First-principles data

Crystal & Space group & Case & Method & Remark & Result \\
\hline
monoclinic CuAl$_2$S$_3$I & Cm & uniaxial [100] strain of +1.5% & DFT (r2SCAN) & - & volume per atom 23 Å³/atom \\
monoclinic C$_{10}$Cl$_4$N$_4$S$_4$ & P2$_1$/c & - & rVV10 & - & incompressibility 14 GPa \\
cubic Pd$_7$Ge & Fm-3m & - & DFT-PBEsol & - & isotropic Poisson ratio (VRH) 0.386; isotropic aggregate V$_P$ 4.761 km/s; polycrystalline transverse sound velocity 2.051 km/s; elastic Debye temperature θ$_D$ 282.6 K \\
VPdAu & Pmmm & +1% uniaxial strain along [001] & OFR2 & - & DOS within ~0.2 eV of E$_F$ 0.748 states/eV per atom \\
orthorhombic Fe$_4$Pt$_3$Mn & Pmmm & - & PET-OMat-S (machine-learned potential) & - & Hill-averaged shear modulus G$_H$ 96.90 GPa; E$_{VRH}$ 181.8 GPa; isotropic Poisson ratio (VRH) -0.062; isotropic aggregate V$_P$ 3.656 km/s; polycrystalline transverse sound velocity 2.659 km/s; elastic Debye temperature θ$_D$ 362.7 K \\
tetragonal ordered PbMgS$_{0.5}$Se$_{1.5}$ & P4mm & under 6 GPa pressure & WC & - & calculated energy gap 0.8 eV \\
WAs2 & C2/m & +1.2% biaxial strain in the (100) plane & hybrid DFT (HSE06) & - & calculated energy gap 0.0 eV \\
rhombohedral B$_7$P$_3$As$_2$Sb$_2$ & R3m & - & PET-MAD-S 1.6 (machine-learned potential) & without LO-TO splitting & highest-frequency Γ mode without LO–TO splitting 801 1/cm \\